DFT results

Task: estimate the DFT-PBEsol result for cubic BiCuK2Cl6 in Fm-3m, no. 225.
Answer: density 3.468 g/cm³, mean distance to the nearest neighbour 2.700 Å, lattice constant a 10.26 Å and mean distance from the Bi site to its 6 nearest neighbours 2.693 Å

Q: What does DFT-PBE give for rhombohedral CuSbSe2 in R3m, no. 160?
A: The density is 5.361 g/cm³ and the mean distance to the nearest neighbour is 2.525 Å.

Q: What does DFT-PBE give for rock-salt RbF?
A: The density is 3.666 g/cm³, the mean distance to the nearest neighbour is 2.871 Å, the lattice constant a is 5.741 Å and the shortest distance from Rb to another atom is 2.871 Å.
In experiments on it, the density is 3.8665 g/cm³ (NaCl structure) and a = 5.63 Å (NaCl structure, x-ray diffraction).

Task: estimate the DFT-r2SCAN result for trigonal SrGeTeS6 in P312, no. 149.
Answer: density 3.551 g/cm³, mean distance to the nearest neighbour 2.465 Å, lattice constant a 6.274 Å, lattice constant c 6.588 Å and mean distance from the S site to its 2 nearest neighbours 2.434 Å

Q: What does DFT-PBE give for monoclinic SnPdAg2 in Pm, no. 6?
A: The density is 10.01 g/cm³, the mean distance to the nearest neighbour is 2.853 Å, the lattice constant a is 5.231 Å, the lattice constant b is 4.766 Å, the lattice constant c is 5.868 Å and the β of the conventional cell is 90.88 °.

Q: What does PBE+D3(BJ) give for trigonal TaSbBr in P3m1, no. 156?
A: The density is 9.267 g/cm³, the mean distance to the nearest neighbour is 2.754 Å, the lattice constant a is 3.219 Å, the lattice constant c is 7.640 Å and the mean distance from the Br site to its 3 nearest neighbours is 2.655 Å.

Q: What does DFT-PBEsol give for MnPdCoPt5 in Pmm2?
A: The density is 17.51 g/cm³, the mean distance to the nearest neighbour is 2.673 Å, the lattice constant a is 3.816 Å, the lattice constant b is 3.858 Å, the lattice constant c is 7.703 Å and the mean distance from the Pt site to its 12 nearest neighbours is 2.722 Å.

Task: estimate the DFT-PBEsol result for orthorhombic HFeO2 in Pmn21, no. 31.
Answer: density 5.385 g/cm³, mean distance to the nearest neighbour 1.353 Å, lattice constant a 2.778 Å, lattice constant b 4.203 Å, lattice constant c 4.693 Å and shortest distance from Fe to another atom 1.890 Å
Experimentally, HFeO2 (goethite, Pnma) has a density of 4.37 g/cm³ (mineral specific gravity).

Q: What does DFT-r2SCAN give for Ta2S5 in P2/m?
A: The density is 5.029 g/cm³, the mean distance to the nearest neighbour is 2.380 Å, the lattice constant a is 4.881 Å, the lattice constant b is 4.737 Å, the lattice constant c is 7.844 Å and the β of the conventional cell is 108.1 °.

Task: estimate the DFT-PBE result for Al2O3 in R-3m.
Answer: density 1.372 g/cm³, mean distance to the nearest neighbour 1.689 Å, lattice constant a 5.850 Å and mean distance from the Al site to its 3 nearest neighbours 1.689 Å
Experiment gives Al2O3 (phase not stated) a density of 3.9 g/cm³ (alumina).

Q: What does DFT-PBE give for trigonal Ni5Co6Mn in P3m1, no. 156?
A: The density is 8.935 g/cm³, the mean distance to the nearest neighbour is 2.460 Å, the lattice constant a is 2.491 Å, the lattice constant c is 24.28 Å and the mean distance from the Mn site to its 12 nearest neighbours is 2.477 Å.

Task: estimate the DFT-PBEsol result for cubic NbC in F-43m, no. 216.
Answer: density 6.306 g/cm³, mean distance to the nearest neighbour 2.078 Å, lattice constant a 4.799 Å and shortest distance from Nb to another atom 2.078 Å
In experiments on NbC (Fm-3m), the density is 7780 kg/m³, or 7.78 g/cm³ (298 K).

Task: estimate the DFT-PBEsol result for tetragonal ordered Hf0.25Zr0.75Se2 in I-42m, no. 121.
Answer: density 6.424 g/cm³, mean distance to the nearest neighbour 2.634 Å, lattice constant a 6.492 Å, lattice constant c 13.30 Å and mean distance from the Se site to its 2 nearest neighbours 2.667 Å

Q: What does DFT (LDA) give for GaInN2 in P3m1?
A: The density is 6.779 g/cm³, the mean distance to the nearest neighbour is 1.991 Å, the lattice constant a is 3.320 Å, the lattice constant c is 10.91 Å and the mean distance from the N site to its 4 nearest neighbours is 2.040 Å.

Task: estimate the DFT-PBE result for rhombohedral GaPd3Pb2 in R-3m, no. 166.
Answer: density 11.42 g/cm³, mean distance to the nearest neighbour 2.767 Å, lattice constant a 5.735 Å, lattice constant c 12.31 Å and mean distance from the Ga site to its 6 nearest neighbours 2.636 Å

Task: estimate the DFT-PBE result for trigonal Pt2Ru3 in P-3m1, no. 164.
Answer: density 13.93 g/cm³, mean distance to the nearest neighbour 2.543 Å, lattice constant a 4.233 Å, lattice constant c 5.325 Å and mean distance from the Pt site to its 11 nearest neighbours 2.712 Å